| Crystal | Space group | System | Functional | Result |
|---|---|---|---|---|
| Ce7Ni2O16 | Cmmm | - | r2SCAN+U | bulk modulus B0 176 GPa |
| cubic ZnMgO2 | Fd-3m, No. 227 | - | G₀W₀@r2SCAN (with r2SCAN's spin-orbit coupling added) | calculated G0W0+SOC direct band gap 5.51 eV; calculated minimum direct gap minus fundamental gap from G0W0 with spin-orbit coupling 0.13 eV |
| tetragonal SnCd6Hg3Li2Te4Se8 | P-4, No. 81 | - | r2SCAN+rVV10 | ρ 5.96 g/cc; E_hull (compound itself excluded from the hull) 43 meV/atom; cohesive energy of the solid 2.59 eV atom⁻¹ |
| hexagonal Lu2GdCs3O6 | P63/mcm, No. 193 | - | HSE | calculated lowest direct bandgap 4.17 eV; bandgap calculated with spin–orbit coupling (SOC) 3.90 eV |
| tetragonal NiSbO4 | I41md, No. 109 | - | r²SCAN | largest site-resolved magnetic moment 1.01 μB; magnetisation μ0M 0.19 T; magnitude of the spin polarization at the Fermi level 100 %; magnetic energy difference ΔE = E_other − EFM (lowest-energy other order) 48 meV per magnetic atom |
| high-pressure orthorhombic tungsten dioxide | - | (101) face | r2SCAN+U | E_surf 1.71 J/m2 |
| LiNbO2 | P63/mmc | - | HSE | magnetic moment 0.00 Bohr magnetons per atom |
| hexagonal BiGa16Y7 | P6/mmm, No. 191 | - | r²SCAN | magnetic moment 0.00 Bohr magnetons per atom |
| rhombohedral BiCa2I | R-3m, No. 166 | interstitial H atom (H_i) | the study of a defect (r2SCAN+rVV10, against HSE06's band edges) | defect formation energy for a midgap Fermi level, minimized over the allowed atomic chemical potentials 1.05 eV |
| rhombohedral Ta8Ir8Sr15KO48 | R3, No. 146 | - | r²SCAN | ρ 8.41 g/cc; E_hull (compound itself excluded from the hull) 11 meV/atom; cohesive energy of the solid 6.20 eV atom⁻¹; density of states at the Fermi energy 0.24 per eV per atom |
| CdZnO2 | Pna21 | - | r²SCAN | magnetic moment 0.00 Bohr magnetons per atom |
| monoclinic AlNi6V3 | P21/m, No. 11 | (100) face | r²SCAN | workfunction 4.22 eV |